First-principles data

According to DFT-PBEsol, SmO2 in C2/m has a mean distance from the Sm site to its 8 nearest neighbours of 2.409 Å.